{"compound": "YRu2SiC", "space_group": "Cmcm", "system": "(112) surface", "method": "r2SCAN meta-GGA", "surface energy γ [J/m²]": 1.8}
{"compound": "TlBSe₃(100) slab", "space_group": "Cc, monoclinic", "method": "r2SCAN meta-GGA", "surface energy γ [J/m²]": 0.1}
{"compound": "BaLa2O2", "space_group": "I4/mmm", "system": "(107) surface", "method": "r2SCAN meta-GGA", "surface energy γ [J/m²]": 0.5}
{"compound": "YAg₁₆In₁₅Se₁₆S₁₆(201) slab", "space_group": "C2, monoclinic", "method": "r2SCAN meta-GGA", "surface energy γ [J/m²]": 0.4}
{"compound": "barium bromide iodide(001) slab", "space_group": "Pnma, orthorhombic", "method": "r2SCAN+rVV10", "surface energy γ [J/m²]": 0.4}
{"compound": "Tl₈Ti₈W₇TeO₄₀F₈(11-1) slab", "space_group": "C2, monoclinic", "method": "r2SCAN meta-GGA", "surface energy γ [J/m²]": 0.7}
{"compound": "orthorhombic silver aluminium oxide(011) slab", "method": "r2SCAN meta-GGA", "surface energy γ [J/m²]": 1.3}
{"compound": "Mg3Al2", "space_group": "P4132", "system": "(100) surface", "method": "r2SCAN meta-GGA", "surface energy γ [J/m²]": 0.8}
{"compound": "Ca₂Sb₂O₅(100) slab", "space_group": "P2₁/m, monoclinic", "method": "r2SCAN meta-GGA", "surface energy γ [J/m²]": 0.1}
{"compound": "MgSnSb2", "space_group": "I-42d", "system": "(102) surface", "method": "r2SCAN+rVV10", "surface energy γ [J/m²]": 0.6}
{"compound": "barium hafnium sulfide (Ba₅Hf₄S₁₃)", "space_group": "I4/mmm, tetragonal", "system": "(001) surface plane", "method": "r2SCAN+rVV10", "surface energy γ [J/m²]": 0.5}
{"compound": "BeHgGe₂P₄(121) slab", "space_group": "I-4, tetragonal", "method": "r2SCAN meta-GGA", "surface energy γ [J/m²]": 0.8}
{"compound": "NiSeO4", "space_group": "Cmcm", "system": "(011) surface", "method": "r2SCAN+U", "surface energy γ [J/m²]": 0.6}
{"compound": "vanadium cobalt silicide (VCoSi)", "space_group": "Pnma, orthorhombic", "system": "(112) surface plane", "method": "r2SCAN meta-GGA", "surface energy γ [J/m²]": 2.5}
{"compound": "barium neodymium copper telluride (BaNdCuTe₃)", "space_group": "Cmcm, orthorhombic", "system": "(010) surface plane", "method": "r2SCAN meta-GGA", "surface energy γ [J/m²]": 0.4}
{"compound": "intermetallic PaScTc₂(211) slab", "space_group": "Fm-3m, cubic", "method": "r2SCAN+rVV10", "surface energy γ [J/m²]": 2.1}
{"compound": "AgCuIn₂Sn₂S₈(110) slab", "space_group": "Imm2, orthorhombic", "method": "r2SCAN+rVV10", "surface energy γ [J/m²]": 0.5}
{"compound": "intermetallic Mn₃Co₄Ga(110) slab", "space_group": "Im-3m, cubic", "method": "r2SCAN meta-GGA", "surface energy γ [J/m²]": 2.2}
{"compound": "magnesium dihydride(001) slab", "space_group": "Pbca, orthorhombic", "method": "r2SCAN meta-GGA", "surface energy γ [J/m²]": 0.6}
{"compound": "hafnium nickel germanide (HfNi₆Ge₄)", "space_group": "P-6m2, hexagonal", "system": "(10-10) surface plane, no spin", "method": "r2SCAN meta-GGA", "surface energy γ [J/m²]": 1.6}
{"compound": "LiSn3Te4", "space_group": "Cmmm", "system": "(221) surface", "method": "r2SCAN+rVV10", "surface energy γ [J/m²]": 0.4}
{"compound": "barium calcium carbonate(100) slab", "space_group": "P2₁/m, monoclinic", "method": "r2SCAN+rVV10", "surface energy γ [J/m²]": 0.6}
{"compound": "orthorhombic manganese(II) orthovanadate(131) slab", "method": "r2SCAN+U", "surface energy γ [J/m²]": 0.8}
{"compound": "intermetallic Er₂FeGa₈(113) slab", "space_group": "P4/mmm, tetragonal", "method": "r2SCAN meta-GGA", "surface energy γ [J/m²]": 1.1}
{"compound": "lanthanum aluminum oxide (La₄Al₂O₉)", "space_group": "P2₁/c, monoclinic", "system": "(001) surface plane", "method": "r2SCAN meta-GGA", "surface energy γ [J/m²]": 1.1}
{"compound": "Ni2V4O9", "space_group": "P-3c1", "system": "(10-14) surface", "method": "r2SCAN+rVV10", "surface energy γ [J/m²]": 1.4}
{"compound": "titanium niobium boride (TiNbB₂)", "space_group": "Amm2, orthorhombic", "system": "(001) surface plane", "method": "r2SCAN+rVV10", "surface energy γ [J/m²]": 3.0}
{"compound": "intermetallic YMgAl(30-31) slab", "space_group": "P-62m, hexagonal", "method": "r2SCAN meta-GGA", "surface energy γ [J/m²]": 1.3}
{"compound": "strontium platinum germanide (SrPtGe₃)", "space_group": "I4mm, tetragonal", "system": "(100) surface plane", "method": "r2SCAN meta-GGA", "surface energy γ [J/m²]": 0.8}
{"compound": "intermetallic Pt₅Be₄Cd(103) slab", "space_group": "P4/mmm, tetragonal", "method": "DFT-LDA", "surface energy γ [J/m²]": 2.1}
{"compound": "Sr₁₅Co₈SnNb₈O₄₈(20-1) slab", "space_group": "C2, monoclinic", "system": "no spin", "method": "r2SCAN+U", "surface energy γ [J/m²]": 1.3}
{"compound": "tantalum zinc nitride (Ta₃Zn₃N)", "space_group": "Fd-3m, cubic", "system": "(100) surface plane", "method": "r2SCAN meta-GGA", "surface energy γ [J/m²]": 2.5}